Within r2SCAN, VFe2Si [Fm-3m] (at 7.5 GPa) is found to have a lattice constant a of 5.533 Å, a density of 7.478 g/cm³, a mean distance to the nearest neighbour of 2.396 Å and a mean distance from the Fe site to its 8 nearest neighbours of 2.396 Å. When VFe2Si (L2_1, Fm-3m) at ambient pressure is measured, a = 5.675 Å.
Within PBEsol, In4AlAsSb4 [R3m] is found to have a shear modulus (Hill average) of 22.15 GPa, a Young's modulus (Hill average) of 57.37 GPa, an elastic constant C11 of 79.74 GPa, an elastic constant C12 of 32.86 GPa, an elastic constant C13 of 26.91 GPa and an elastic constant C33 of 86.50 GPa.
NiAg5 [Cmmm] was studied in r2SCAN, where its volume equals 16 Å³/atom.
Rb2ZnGeSe4 [I-42m] (-2% biaxial strain in the (100) plane) was studied in r2SCAN+rVV10, where its energy relative to the unstrained cell equals 5.076 meV/atom and its mean in-plane stress, positive in tension equals -1.517 GPa.
Within LDA, Fe3Ga [Immm] (uniaxial strain ε = +1% along [010]) is found to have a net magnetic moment of 1.3 μB/atom.
Within PBEsol, Al4BP5 [R3m] (lattice fixed to that of Al4BAs5) is found to have a calculated band gap of 0.8 eV.
YNiB2 [Amm2] was studied in LDA (remark: without LO-TO splitting), where its highest zone-center phonon frequency equals 1029 cm-1.
Mg2LaCu2 [I4/mmm] (lattice fixed to that of Mg2LaPt2) was studied in HSE03, where its density of states within about 0.2 eV of the Fermi level equals 0.622 states/eV per atom.